Crystal & Space group & Functional & Bulk modulus [GPa] \\
\hline
nickel oxide (Ni$_7$O$_8$) & Fm-3m & r²SCAN+U & 191 \\